First-principles data

formula; space group; case; method; remark; result; lab value
Ni2Be9Si; R3m, #160; spin-restricted; r2SCAN; -; enthalpy of formation -0.20 eV per atom; -
LiBiO2; Ibam, #72; -; r2SCAN+D3; -; enthalpy of formation -1.64 eV per atom; -
LiTlO2; R-3m, #166; -; r2SCAN; -; mean atomic volume 11.9 Å^3/atom; -
LaCuSnS3; Cmcm, #63; -; PBEsol; -; mean atomic volume 21.4 Å^3/atom; -
CdMnTe2; Pmc21, #26; -; r2SCAN+rVV10; -; "ρ 5.37 g/cm3; energy above the lowest-energy combination of other phases 9 meV atom⁻¹; cohesive energy per atom 2.98 eV per atom"; -
diantimony trisulfide; Pna21, #33; -; r2SCAN+rVV10; -; "ρ 4.12 g/cm3; energy above the lowest-energy combination of other phases 41 meV atom⁻¹; cohesive energy per atom 3.24 eV per atom"; "Sb2S3 (Pnma): cohesive energy = 3.12 eV per atom (heats of formation); Sb2S3 (stibnite, Pnma): density = 4.65 g/cm³"
LiNbO3-type lead nickelate; -; -; a study of an altermagnet's splitting in HSE06 (with r2SCAN+U+rVV10's k-mesh correction); from a coarse k-mesh; average altermagnetic spin splitting (HSE06) 0.029 eV; -
NaTlSeS2; Cmc21, #36; -; r2SCAN+rVV10; -; "ρ 5.04 g/cm3; energy above the lowest-energy combination of other phases 52 meV atom⁻¹; cohesive energy per atom 2.99 eV per atom"; -
Na2Ni(SeO4)2·2H2O; P-1, #2; -; r2SCAN+U; -; "ρ 3.51 g/cm3; energy above the lowest-energy combination of other phases -28 meV atom⁻¹"; -
LiCoSi; P4/nmm, #129; -; PBEsol; -; enthalpy of formation -0.41 eV per atom; -
Zr3Pt3In2Te; Imm2; -; PBE; -; "ρ 10.12 g/cm3; cohesive energy per atom 5.57 eV per atom"; -
BaCd(SO4)2; C2/c; -; HSE06; -; enthalpy of formation -1.89 eV per atom; -